Calculated properties

crystal	system	functional	result
Si(001)-(2×1):Cl with rebonded SB steps	reaction GeH4(g) + Cl* → GeH3* + HCl(g) (exchange with a surface group; the two bonds swap partners) at a surface Si atom that is rebonded to a step, surface cell area 4.73 nm²	r2SCAN+rVV10	d_Ge-Si (new bond, final state) 2.39 Å
otherwise H-covered Si(001)-2×1	reaction Ge2H6(g) → GeH3* + GeH3* (dissociative adsorption; GeH3 goes to the Si atom and GeH3 to the P atom) at the two atoms of one dimer (bare Si and bare P), 2.36 nm² cell	r2SCAN+rVV10	d_Ge-Si (new bond, final state) 2.38 Å; d_Ge-P (new bond, final state) 2.32 Å